Computed values

- Bi2AuCa (I4/mmm): r2SCAN+rVV10 interband ε2 (0.5 eV) 142, interband ε2 (0.75 eV) 72, interband ε2 (1 eV) 41, interband ε2 (1.25 eV) 26, interband ε2 (1.5 eV) 18, interband ε2 (2 eV) 17
- AuMg2Ca8 (C2/m): DFT-r2SCAN interband ε2 (0.5 eV) 80, interband ε2 (0.75 eV) 36, interband ε2 (1 eV) 22, interband ε2 (1.25 eV) 14, interband ε2 (1.5 eV) 8.7, interband ε2 (2 eV) 5.6
- PtCa2Sb (P2_1/m): r2SCAN+rVV10 interband ε2 (3 eV) 8.1, interband ε2 (5 eV) 6.0
- LuNiGe2 (Immm): DFT-r2SCAN interband ε2 (0.5 eV) 43, interband ε2 (0.75 eV) 26, interband ε2 (1 eV) 21, interband ε2 (1.25 eV) 24, interband ε2 (1.5 eV) 24, interband ε2 (2 eV) 20
- TlPdSm (P-62m): DFT-r2SCAN interband ε2 (0.5 eV) 50, interband ε2 (0.75 eV) 32, interband ε2 (1 eV) 29, interband ε2 (1.25 eV) 24, interband ε2 (1.5 eV) 23, interband ε2 (2 eV) 22
- MoZrHf4 (C2/m): DFT-r2SCAN interband ε2 (0.5 eV) 94, interband ε2 (0.75 eV) 57, interband ε2 (1 eV) 39, interband ε2 (1.25 eV) 27, interband ε2 (1.5 eV) 20, interband ε2 (2 eV) 16
- SnAuSr (P-6m2): DFT-r2SCAN interband ε2 (3 eV) 7.0, interband ε2 (5 eV) 5.2
- ordered RhSn0.5Si0.5 (P2_1/c): DFT-r2SCAN interband ε2 (0.5 eV) 46, interband ε2 (0.75 eV) 26, interband ε2 (1 eV) 15, interband ε2 (1.25 eV) 17, interband ε2 (1.5 eV) 17, interband ε2 (2 eV) 18
- Zn5Pd4Ca2 (Fmmm): DFT-r2SCAN interband ε2 (3 eV) 7.5, interband ε2 (5 eV) 4.8
- GaMnSc (Imma): DFT-r2SCAN interband ε2 (0.5 eV) 43, interband ε2 (0.75 eV) 33, interband ε2 (1 eV) 28, interband ε2 (1.25 eV) 27, interband ε2 (1.5 eV) 22, interband ε2 (2 eV) 15
- CoPt4Cu2 (Cmmm): DFT-r2SCAN interband ε2 (0.5 eV) 89, interband ε2 (0.75 eV) 80, interband ε2 (1 eV) 61, interband ε2 (1.25 eV) 45, interband ε2 (1.5 eV) 35, interband ε2 (2 eV) 24
- AuPdSr2P2 (P-6m2): DFT-r2SCAN interband ε2 (3 eV) 6.9, interband ε2 (5 eV) 6.7
- Rh3WTi4 (P4/mmm): DFT-r2SCAN interband ε2 (0.5 eV) 53, interband ε2 (0.75 eV) 50, interband ε2 (1 eV) 39, interband ε2 (1.25 eV) 39, interband ε2 (1.5 eV) 32, interband ε2 (2 eV) 22
- In3CuSr2 (Fmmm): DFT-r2SCAN interband ε2 (3 eV) 9.0, interband ε2 (5 eV) 4.4
- SnRhNi (P4/nmm): DFT-r2SCAN interband ε2 (3 eV) 11, interband ε2 (5 eV) 8.9
- PdCaSrBa2 (P4/mmm): DFT-r2SCAN interband ε2 (3 eV) 5.5, interband ε2 (5 eV) 2.0
- Ru3Ta2Sc (P4/mmm): DFT-r2SCAN interband ε2 (0.5 eV) 55, interband ε2 (0.75 eV) 42, interband ε2 (1 eV) 31, interband ε2 (1.25 eV) 26, interband ε2 (1.5 eV) 22, interband ε2 (2 eV) 22
- WCo2Ni (I4/mmm): DFT-r2SCAN interband ε2 (0.5 eV) 74, interband ε2 (0.75 eV) 51, interband ε2 (1 eV) 49, interband ε2 (1.25 eV) 33, interband ε2 (1.5 eV) 25, interband ε2 (2 eV) 30
- Ga3ZnAg4Ba2 (P-4m2): DFT-r2SCAN interband ε2 (3 eV) 5.4, interband ε2 (5 eV) 4.9
- Ir2RhW (Ama2): DFT-r2SCAN interband ε2 (3 eV) 39, interband ε2 (5 eV) 12
- WCr4Ru (F-43m): DFT-r2SCAN interband ε2 (3 eV) 22, interband ε2 (5 eV) 12
- PtCu2S4 (Imma): DFT-r2SCAN interband ε2 (3 eV) 9.5, interband ε2 (5 eV) 4.1
- Fe2MoV (P4/mmm): DFT-r2SCAN interband ε2 (3 eV) 22, interband ε2 (5 eV) 10
- Sn9Y2Sr (P4/mmm): DFT-r2SCAN interband ε2 (3 eV) 11, interband ε2 (5 eV) 6.1
- GaZnAu2Ca (I-4m2): DFT-r2SCAN interband ε2 (0.5 eV) 77, interband ε2 (0.75 eV) 38, interband ε2 (1 eV) 39, interband ε2 (1.25 eV) 24, interband ε2 (1.5 eV) 18, interband ε2 (2 eV) 14
- HfZrNb14 (Cmmm): DFT-r2SCAN interband ε2 (0.5 eV) 126, interband ε2 (0.75 eV) 58, interband ε2 (1 eV) 30, interband ε2 (1.25 eV) 21, interband ε2 (1.5 eV) 17, interband ε2 (2 eV) 14
- RhNi2Zr (P4/mmm): DFT-r2SCAN interband ε2 (0.5 eV) 17, interband ε2 (0.75 eV) 21, interband ε2 (1 eV) 21, interband ε2 (1.25 eV) 20, interband ε2 (1.5 eV) 20, interband ε2 (2 eV) 36
- Cu2HfY (P4/mmm): DFT-r2SCAN interband ε2 (3 eV) 8.6, interband ε2 (5 eV) 8.8
- NiSe2Br (C2/m): r2SCAN+rVV10 interband ε2 (3 eV) 8.0, interband ε2 (5 eV) 4.4
- Au4CuSr2Si3 (P-4m2): DFT-r2SCAN interband ε2 (3 eV) 9.0, interband ε2 (5 eV) 5.6
- BiMg4 (I4/m): DFT-r2SCAN interband ε2 (0.5 eV) 70, interband ε2 (0.75 eV) 71, interband ε2 (1 eV) 52, interband ε2 (1.25 eV) 55, interband ε2 (1.5 eV) 43, interband ε2 (2 eV) 24
- ordered Ta0.5Nb0.5Au (Cmm2): DFT-r2SCAN interband ε2 (3 eV) 16, interband ε2 (5 eV) 11